Calculated properties

rev-vdW-DF2 run on CH3CCHCCH2 on Ni/Si-terminated NiSi(111) finished: shortest bond from adsorbate C to surface Si = 1.88 Å, shortest bond from adsorbate C to surface Ni = 2.11 Å, longest C-C bond length within the adsorbate = 1.53 Å
r2SCAN molecular dynamics run on hexagonal AlN in P63mc, hexagonal, recoiling Al atom, wurtzite structure, bonded to 4 N, 192-atom cell at 0 K, kicked along [0.78 0.11 -0.89 -1], 52° from pointing at a bonded neighbour, on a line that passes 1.0 Å from the Al atom 4.2 Å ahead (remark: not checked against measurements; from the kinematics of one head-on collision with a free atom) finished: minimum H ion energy to give the threshold recoil (for any lasting damage) = 295 eV, minimum He ion energy to give the threshold recoil (for any lasting damage) = 91.1 eV, minimum B ion energy to give the threshold recoil (for any lasting damage) = 50.2 eV, minimum F ion energy to give the threshold recoil (for any lasting damage) = 42.3 eV, minimum Ar ion energy to give the threshold recoil (for any lasting damage) = 42.6 eV, minimum As ion energy to give the threshold recoil (for any lasting damage) = 52.7 eV
HSE06 on r2SCAN+rVV10 geometries run on monoclinic (P21/c) Hf0.25Zr0.75O2 with Ce on 6.25% of the cation sites, stress-free, one quasi-random Zr23Hf7Ce2O64 cell (remark: not checked against measurements) finished: highest filled level relative to the polar Pca21 phase's (aligned at the anions) = -0.01 eV, lowest empty level relative to the polar Pca21 phase's (aligned at the anions) = 0.07 eV
rev-vdW-DF2//r2SCAN+rVV10 run on MeSO3H adsorbed on amorphous SiO2 with 4.1 Si-CH3 per nm², associative (non-dissociative) adsorption at 0.69 nm⁻² (remark: not checked against measurements; one small patch, and a learned potential made the glass) finished: adsorption energy (negative if bound) = -0.71 eV
DFT (r2SCAN) run on substitutional hydrogen on an oxygen site, H_O, in amorphous indium gallium zinc oxide (In:Ga:Zn = 4:1:1), charge: -1, H–In bonds: 1.98 Å, 2.01 Å, 2.12 Å, H to nearest O: 2.39 Å (remark: a learned potential made the glass; this method's wavenumbers just missed their lab check) finished: highest harmonic wavenumber of H = 1242 cm-1, Bader charge of H = -0.51 e
DFT (r2SCAN) run on monoclinic Ga2O3, beryllium–sulfur complex (BeGa–SO), charge +3, at a 6-fold site of Ga and a 4-fold site of O, C1 but nearly Cs symmetry, local vibrational mode: the 2nd highest of 3, an asymmetric O-S-O stretch (remark: its lab check passed, but had no case like this; the structure may be metastable in r2SCAN) finished: harmonic wavenumber = 897 cm-1, harmonic wavenumber (³⁴S in place of ³²S at the defect's S) = 888 cm-1, harmonic wavenumber (¹⁸O in place of ¹⁶O at an O 1.58 Å from the defect's S) = 875 cm-1
PBE0-D3(BJ) run on gaseous Ir(C5Me5)(CO)2 finished: shortest Ir-C distance (centre to ligand) = 1.843 Å, longest Ir-C distance (centre to ligand) = 2.278 Å, intrinsic atomic orbital charge on the central Ir = 0.62 e, Bader charge on the central Ir = 0.53 e
LAK + Boltzmann transport with a constant relaxation time run on bcc Cs, r2SCAN-relaxed structure (remark: the same calculation in r2SCAN missed its lab check on Hall coefficients for a constant mean free path) finished: ordinary weak-field Hall coefficient at 295 K (negative if electron-like) = -7.36 ×10⁻¹⁰ m³/C
ωB97M-V/SMD//B3LYP-D4 run on first intermediate in the aqueous cleavage of the Si-C bond of Si(OH)3-CH2SiH3 (a cluster model of SiC or SiCO) by acid hydrolysis with H3O⁺, 2 further explicit waters, etchant at 1 mol/L, dissociative path; at this point: with the bond whole finished: Si-C Wiberg bond order (bond to the leaving group) = 0.26, intrinsic atomic orbital charge on the central Si = 1.97 e, intrinsic atomic orbital charge on the leaving C = -0.99 e
B2GP-PLYP-D3(BJ)//ωB97X-D3(BJ) run on gas-phase dissociative ionization e⁻ + TiCp(NMe2) → Ti(NMe2) + Cp⁺ + 2 e⁻ (remark: not checked against measurements; a ground state's spin is unsure) finished: thermochemical threshold energy at 0 K = 12.64 eV
PBEsol + Boltzmann transport with a constant relaxation time run on cubic Li2MgPb in Fm-3m, cubic, r2SCAN-relaxed structure (remark: the same calculation in r2SCAN missed its lab check on Hall coefficients for a constant mean free path; the mean Hall coefficient's sign depends on the scattering that is assumed) finished: ordinary weak-field Hall coefficient at 295 K (negative if electron-like) = -1.68 ×10⁻¹⁰ m³/C
r2SCAN ΔSCF on r2SCAN+rVV10 geometries run on clean (0001) surface of cobalt, surface Co atom (bonded to 9 Co, and to 2 C of the adsorbate; 0.2 Å above the adsorbate-free surface's top heavy atom) beside reacted AlEt3 (split into C4H10Al (on Co) and C2H5 (on Co)), coverage = 1.19/nm2 (remark: its lab check passed, but had no case like this; its calibration, in a metal, may not carry over; other products may be lower; about the mean of a spin-split line) finished: core-level Co 2p3/2 binding energy (from the Fermi level, calibrated to one measured line) = 778.37 eV
HSE06 on r2SCAN geometries run on amorphous In-Ga-Zn oxide (In:Ga:Zn = 4:2:3), O atom (bonded to 2 In and 1 Zn; 2.76 Å from the defect) at an O vacancy holding two H (charge +2; as one H on metal and a hydroxyl; the missing O was bonded to 4 In; nearest metals In at 2.1 Å, In at 2.3 Å, In at 2.6 Å, In at 2.6 Å and In at 3.3 Å) (remark: such values missed their lab check; a learned potential made the glass) finished: quadrupole coupling C_Q of ¹⁷O = 5.36 MHz
LAK with a full core hole on r2SCAN geometries run on a-InZnO (In:Zn = 1:3), O atom (of a hydroxyl; neighbours Zn at 1.97 Å (which has 4 O), Zn at 2.07 Å (4 O), Zn at 2.15 Å (4 O); H at 1.006 Å; 1.01 Å from the defect) at interstitial H (charge +1; as a hydroxyl; nearest metals Zn at 2.4 Å, Zn at 2.5 Å, Zn at 2.6 Å, In at 2.7 Å and Zn at 2.8 Å), spectrum broadened by 1 eV, photon energies calibrated using the experimental ZnO peak (remark: not checked against measurements; a learned potential made the glass; includes a lasting rearrangement of the glass) finished: peak cross-section of the O K-edge absorption (the only peak) = 1.46 Mb
one-shot HSE06 on r2SCAN+rVV10 orbitals and geometries run on vacuum-separated HfO2 (110) slab containing 6 cation planes and constructed from the tetragonal structure (space group P42/nmc), NH3 adsorbed on both surfaces at 2 per 26 Å² each, indexed to lattice parameters 3.6, 3.6 and 5.2 Å (remark: not checked against measurements; the film left that phase as it relaxed, and what it became depends on the search; the phase may yet survive in DFT; sensitive to the arrangement of H; the k-mesh can miss a band edge) finished: ionisation energy (mean of both faces) = 4.56 eV
RPBE-D3//r2SCAN+rVV10 run on HfCp(NMe2)3 adsorbed on β-Si3N4(0001) with 6.0 F and 6.0 NH per nm², associative (non-dissociative) adsorption at 0.67 nm⁻² (remark: not checked against measurements) finished: adsorption energy (negative if bound) = -0.64 eV
PBEsol on r2SCAN geometries run on cubic Ir in Fm-3m, cubic, Zn on Ir's site at the intrinsic stacking fault on (111) (remark: not checked against measurements) finished: segregation energy (on the site nearest the fault plane, negative if bound) = -0.310 eV
transition-state theory on CCSD(T)//PBE0-D3(BJ) run on gas-phase reaction Be(NMe2)2 → BeH(NMe2) + MeN=CH2 (remark: not checked against measurements; the saddle lies below the separated products) finished: log10 of the high-pressure rate constant in s⁻¹ (200 °C) = -5.4, log10 of the high-pressure rate constant in s⁻¹ (300 °C) = -2.0, log10 of the high-pressure rate constant in s⁻¹ (400 °C) = 0.4
HISS run on missing O atom with N added, near the boundary of amorphous SiO2 on amorphous InGaZnO4 (model 2), within non-crystalline InGaZnO4, 1.2 Å from interface no. 1 (remark: one site in one model; the defect moves or rebonds away from this site; a nearby site is lower; a lower structure may be missing; an unsure charge correction; not checked against measurements) finished: binding energy (positive if bound) relative to a free N atom (Fermi level at the VBM of amorphous InGaZnO4) = 2.90 eV
TASK on r2SCAN geometries run on GaAs (F-43m) with Ge replacing 1.56% of the Ga atoms (3.4×10²⁰ cm⁻³), neutral dopants in a periodic supercell, undoped r2SCAN lattice parameters, without SOC (remark: not checked against measurements) finished: shift of the valence band edge on doping (aligned at the host's cores) = -0.017 eV, spectral weight kept by the valence band edge = 100 %, share of the valence band edge on Ge = 0.2 %
CCSD(T)//PBE0-D3(BJ) run on the gas-phase reaction SiH3(NHiPr) → SiH3(NH2) + propene (remark: not checked against measurements) finished: reaction enthalpy at 298 K = 63.9 kJ/mol
r2SCAN with a full core hole run on a-InGaZnO (In:Ga:Zn = 1:3:6), O atom (neighbours Ga at 1.86 Å (which has 4 O), Ga at 1.98 Å (4 O), Zn at 2.06 Å (4 O), Zn at 2.08 Å (4 O); 3.01 Å from the defect) at an O vacancy (charge 0; the missing O was bonded to 2 Ga and 1 Zn; nearest metals Ga at 1.3 Å, Ga at 1.7 Å, Zn at 2.3 Å, Ga at 3.1 Å and Zn at 3.1 Å), spectrum broadened by 1 eV, photon energies calibrated using the experimental ZnO peak (remark: not checked against measurements; a learned potential made the glass) finished: peak cross-section of the O K-edge absorption (1st of 2 peaks) = 1.46 Mb, peak cross-section of the O K-edge absorption (2nd of 2 peaks) = 0.99 Mb
r2SCAN+rVV10//rev-vdW-DF2 run on the reaction Ru(C6H6)(chd)(g) + 31 O3(g) → Ru(s) + 12 CO2(g) + 31 O2(g) + 7 H2O(g), chd: 1,3-cyclohexadiene (remark: this method missed its lab check, putting depositions too far uphill) finished: electronic reaction energy = -120.48 eV, reaction free energy with each gas at 1 bar (200 °C) = -132.47 eV, reaction free energy with each gas at 1 bar (300 °C) = -135.10 eV, reaction free energy with each gas at 1 bar (400 °C) = -137.65 eV
r2SCAN with half a core hole run on amorphous InGaZnO4 cooled from the melt at 3 K/ps, O atom (neighbours Ga at 1.84 Å (which has 4 O), Zn at 1.94 Å (4 O), In at 2.14 Å (6 O); 3.08 Å from the defect) at an O vacancy (charge +2; the missing O was bonded to 1 Ga and 2 Zn; nearest metals Ga at 2.0 Å, Zn at 2.1 Å, Zn at 2.7 Å, Ga at 3.1 Å and Ga at 3.1 Å), spectrum broadened by 1 eV, photon energies calibrated using the experimental ZnO peak (remark: not checked against measurements; a learned potential made the glass; the structure isn't a minimum in HSE06; includes a lasting rearrangement of the glass) finished: peak cross-section of the O K-edge absorption (1st of 4 peaks) = 1.11 Mb, peak cross-section of the O K-edge absorption (2nd of 4 peaks) = 0.93 Mb, peak cross-section of the O K-edge absorption (3rd of 4 peaks) = 0.61 Mb, peak cross-section of the O K-edge absorption (4th of 4 peaks) = 0.41 Mb
transition-state theory on optB88-vdW//r2SCAN+rVV10 run on Cu2O(100) surface bearing 5.6 bridging OH groups per nm², representing the native oxide of copper, reaction [C5H7O2]* + Ru(tmm)(CO)3 → [C5H7O2]Ru(tmm)(CO)2* + CO (Ru(tmm)(CO)3 = tricarbonyl(trimethylenemethane)ruthenium) at a full inhibitor layer of acetylacetone (enol) (bound by Hacac + OH* → C5H7O2* + H2O; 2.8 per nm²), A = 1.43 nm², P = 10 Pa (remark: not checked against measurements; an unconfirmed saddle; with estimated vibrations) finished: Arrhenius activation energy of the reaction from the adsorbed state (250 °C) = 2.12 eV, log10 of the rate constant of the reaction from the adsorbed state in s⁻¹ (250 °C) = -8.1, log10 of the reverse rate constant in s⁻¹ (250 °C) = 4.7, log10 of the reaction probability per collision (250 °C) = -21.3
HSE06 + Boltzmann transport with a constant mean free path run on cubic CLu3Tl in Pm-3m, cubic, r2SCAN-relaxed structure (remark: the same calculation in r2SCAN missed its lab check; its Fermi surface is small, so slight doping could change this greatly) finished: ordinary weak-field Hall coefficient at 295 K (negative if electron-like) = -172 ×10⁻¹⁰ m³/C
PBEsol on r2SCAN geometries run on hexagonal InN in P63mc, hexagonal, Ti on In's site at the inversion domain boundary of the type IDB* on (10-10), q = +1 (remark: not checked against measurements) finished: segregation energy (on the site nearest the fault plane, negative if bound) = -0.050 eV, segregation energy (on the lowest site near the fault, negative if bound) = -0.168 eV
ωB97M-V//ωB97X-D3(BJ) run on formation of the Br⁺ fragment ion from gaseous SeBr2⁺ by neutral loss of SeBr (remark: not checked against measurements) finished: dissociation energy at 0 K = 4.64 eV
scalar-relativistic r2SCAN run on isolated neutral P–Bi diatomic system, sign convention: + for a positive Bi end, state: lowest found finished: dipole moment (2.2 Å apart) = 1.94 D
HSE06-D3//r2SCAN+rVV10 run on AlCl3 adsorbed on bare MgO(100), coverage 0.71 per nm², intact (remark: not checked against measurements) finished: adsorption energy (against half a free Al2Cl6 molecule) = -2.54 eV
B2GP-PLYP-D3(BJ)//ωB97X-D3(BJ) run on electron-impact ion-pair formation from gas-phase Mo(O)H giving MoO⁺ and H⁻ (remark: not checked against measurements; a ground state's spin is unsure) finished: thermochemical threshold energy at 0 K = 9.81 eV
r2SCAN+rVV10 run on In_Sn in free-standing monolayer 1T-SnS2 finished: most stable charge with Fermi level in mid gap = -1 e